Calculated properties

1. Co2 Ge2 Si1 [P-3m1]: HSE06 N(E) within ~0.2 eV of E_F 0.261 states/eV per atom
2. Al1 Ga1 Zn1 [F-43m]: PBEsol C44 24.49 GPa, direction-averaged ω_p 8.035 eV, orientationally averaged ρλ figure of merit 9.459 10⁻¹⁶ Ω m², ν_VRH 0.379, v_L (polycrystal) 4.292 km/s, S-wave velocity of the polycrystalline material 1.898 km/s
3. ordered Hg0.2Cd0.8Se0.8Te0.2 [Imm2]: Stillinger-Weber (force field) frequency of the lowest Γ-point optical mode (negative values denote imaginary frequencies) 43.69 cm^-1
4. In2Ga2PAs3 [R3m], +3% biaxial strain in the (10-10) plane: r2SCAN c-axis lattice parameter 41.88 Å, crystal density 4.995 g/cm³, avg. NN distance r_NN 2.517 Å, shortest In nearest-neighbour distance 2.602 Å, longest center-to-vertex distance in the In coordination polyhedron 2.701 Å, strain perpendicular to the (10-10) plane -1.869 %